First-principles data

formula & symmetry & functional & remark & mixing energy relative to AgCd and AgLi in the Pm3̄m structure [meV per atom] \\
\hline
Ag3LiCd2 & P-3m1 & PBE+D3(BJ) & doubtful: it includes the strain energy of another functional's geometry & -17.94 \\